Computed values

ZnAt2 [I-42d]
functional: LDA
remark: doubtful: it relaxed to a cell whose proportions differ from the given one's by over 8%; without LO-TO splitting
top zone-centre optical mode: 175 cm-1

Rb$_2$ZnPo$_2$ [Ibam]
functional: PET-MAD-S 1.6 (machine-learned potential)
remark: without LO-TO splitting
top zone-centre optical mode: 175 cm-1

Y5Cu4Al [P4/mmm]
functional: PBEsol
remark: without LO-TO splitting
top zone-centre optical mode: 248 cm-1

PbZnSe$_2$ [C2/m]
functional: PET-MAD-S 1.6 (machine-learned potential)
remark: without LO-TO splitting
top zone-centre optical mode: 173 cm-1